Simulation summary

According to r²SCAN, the (102) surface of BeZnGe2As4 (I-42m) has a r²SCAN adsorption energy E<sub>ads</sub> of molecularly adsorbed CO<sub>2</sub> of -0.17 eV.
At the r²SCAN level, hexagonal thallium(I) arsenate (P6<sub>3</sub>) shows a bulk modulus of 11 GPa.
According to the study of a defect (r2SCAN+rVV10, against HSE06's band edges), a Ni interstitial defect in orthorhombic scandium(III) telluride (Fddd) has a defect formation energy for a midgap Fermi level, minimized over the allowed atomic chemical potentials of 0.22 eV and an energy to form the interstitial from its elemental reservoir at a mid-gap Fermi level of 0.22 eV.
At the r²SCAN level, the (100) surface of LiCa4Ga (F-43m) shows a surface energy of 0.6 J m-2.
At the r²SCAN level, the (103) face of MoSi2-type Ti<sub>2</sub>Zn (I4/mmm) (slab: large) shows a r²SCAN adsorption energy of S of -3.73 eV.
According to r²SCAN, the (310) face of monoclinic LaNi<sub>2</sub>In<sub>2</sub> (C2/m) (remark: on (310), with the saddle 0.27 eV below the gas) has a dissociative adsorption barrier of gas-phase H<sub>2</sub>O (r2SCAN) of 0.00 eV.
According to RPBE, the (001) face of orthorhombic Tm<sub>4</sub>Ni<sub>3</sub>Ga (Pmm2) has a RPBE-calculated nitrogen adsorption energy ΔE_N* of -1.04 eV.
At the r²SCAN level, a neutral vacant N site in trigonal Sc<sub>2</sub>Hf<sub>3</sub>N<sub>4</sub> (P-3m1) (N-rich) shows a formation energy E<sub>f</sub> of 3.5 eV.
At the r²SCAN level, orthorhombic RuCu<sub>48</sub>Sn<sub>15</sub> (Fmm2) (remark: the magnetic order is undecided) shows a largest local moment of 1.03 μ_B, a saturation magnetic polarisation J<sub>s</sub> of 0.02 T, an absolute spin polarisation at the Fermi level of 8 % and an energy gain of the FM state over the most stable alternative spin configuration of 1 meV per magnetic atom.
According to r²SCAN, cubic Sr<sub>6</sub>NbO<sub>8</sub> (Fm-3m) has a shear modulus of 57 GPa and a Young's modulus of 142 GPa.
According to HSE, monoclinic cadmium pyrovanadate (C2/m) has an E<sub>form</sub> of -2.0 eV atom⁻¹.
At the r²SCAN level, C14 Nb<sub>2</sub>Ni<sub>3</sub>Si shows a shear modulus of 119 GPa and a Young's modulus of 304 GPa.
According to GGA-PBEsol, rhombohedral ZrNb<sub>3</sub>C<sub>4</sub> (R-3m) has a net magnetic moment μ of 0.0 μB per atom.
According to r²SCAN, Mo9Se11 (Cmcm) (remark: the magnetic order is undecided) has a net magnetic moment μ of 0.0 μB per atom.
According to r²SCAN, the (2-1-16) face of rhombohedral Sc<sub>8</sub>ZrN<sub>6</sub> (R-3) has a surface energy of 1.4 J m-2.
According to r²SCAN, ordered inverse spinel magnesium orthotitanate has a net magnetic moment μ of 0.0 μB per atom.